SiO₂(101) (α-cristobalite, 4.9 single silanols/nm²), band of the Si-O stretch of OH bonded to Si (one mode per cell) at the reacting site after the step O-SiMe3* + GaMe3 → O-GaMe2* + SiMe4 (earlier: SiMe3(NMe2) binds at O-H and loses NMe2 as HNMe2), slab model with a cell area of 1.6 nm² by r2SCAN+rVV10 (remark: such values missed their lab check in r2SCAN+rVV10; the product may have lower forms) → harmonic frequency ω 921 cm⁻¹, harmonic frequency with H replaced by D 926 cm⁻¹